{"formula": "hydroxylated bixbyite In2O3(111), with 3.4 bridging OH per nm², after replacing 2.3 OH per nm² by Cl", "case": "reaction OH(surface) + HCl(g) → Cl(surface) + H2O(g), 1.78 nm² cell", "xc": "rev-vdW-DF2//r2SCAN+rVV10", "remark": "not checked against measurements", "mean energy change of the reaction on going from zero to this coverage [eV]": -0.82, "avg. reaction energy, initial coverage 1.1 nm⁻², final coverage as stated [eV]": -0.70}